weberite-type La3TaO7 (Cmcm, no. 63) (-1% uniaxial deformation along [010]) was studied in SCAN+rVV10, where its calculated Eg^dir equals 4.029 eV. In experiments on unstrained La3TaO7 (orthorhombic weberite, Cmcm), the band gap is 4.6 eV. CsLaO2 (P63/mmc, no. 194) was studied in WC, where its calculated Eg^dir equals 2.914 eV. elpasolite Cs2NaScBr6 was studied in DFT (LDA), where its calculated Eg^dir equals 3.029 eV. Within evGW0@r²SCAN, Sr2TiO4 (Pbam, no. 55) (with the lattice vectors of Sr2HfO4) is found to have a calculated Eg^dir of 4.937 eV.